DFT results

Ag (Fm-3m), (110) surface, 8.5 Å film
functional: SCC-DFTB (tight binding)
surface formation energy: 1.23 J/m^2
observed: Ag (Fm-3m): mean surface energy 1.14 J/m²

AgAlS2 (silver aluminium sulfide) (No. 156), (11-20) facet, 12.2 Å film
functional: PET-MAD-S 1.6 (machine-learned potential)
surface formation energy: 0.39 J/m^2

AuAg (P-6m2), (11-20) surface, 5.7 Å film
functional: SevenNet-0 (machine-learned potential)
surface formation energy: 0.86 J/m^2

RuO2 (ruthenium(IV) oxide) (No. 136), (001) facet, 4.7 Å film
functional: DFT-PBEsol
remark: doubtful: it includes the strain energy of another functional's geometry
surface formation energy: 2.25 J/m^2

K4PtNiH4(110) surface (No. 123), 5.7 Å film
functional: DFT-PBE
remark: doubtful: it includes the strain energy of another functional's geometry
surface formation energy: 0.19 J/m^2

HfO2 (hafnia) (No. 137), (100) facet, 9.0 Å film
functional: DFT-PBE
surface formation energy: 1.44 J/m^2

chalcopyrite copper indium sulfide(110) surface, 7.9 Å film
functional: SevenNet-l3i5+D3(BJ) (machine-learned potential)
surface formation energy: 0.66 J/m^2

Ti3MoN2(100) surface (No. 44), 8.3 Å film
functional: DFT (LDA)
remark: doubtful: it includes the strain energy of another functional's geometry
surface formation energy: 2.37 J/m^2

Al2PSb(11-20) surface (No. 160), 4.1 Å film
functional: LAK
remark: doubtful: it includes the strain energy of another functional's geometry
surface formation energy: 0.54 J/m^2

AlN (aluminum nitride) (No. 216), (110) facet, 6.2 Å film
functional: DFT-PBE
surface formation energy: 2.20 J/m^2

GaAlAs2(11-20) surface (No. 156), 4.0 Å film
functional: DFT-PBEsol
surface formation energy: 0.60 J/m^2

alpha-chromium metal(110) surface, 8.0 Å film
functional: DFT-PBE
remark: doubtful
surface formation energy: 3.40 J/m^2
observed: Cr (Im-3m): mean surface energy 2.3 J/m² (at the melting point)